Formula	observed	Theory	Remark	Result
calcite-type aluminum orthoborate	-	DFT-r2SCAN	-	shear modulus 153 GPa; Young's modulus 375 GPa
Fm-3m Ni(110) on P42/nmc HfO2(001), fit 2	Ni on HfO2: Schottky barrier for electrons 3.4 eV (ALD film on (100) Si, internal photoemission)	r²SCAN+rVV10 with HSE06 band edges	this method failed a lab check: a barrier's change between two metals on one substrate	electron barrier 1.40 eV; hole barrier 4.90 eV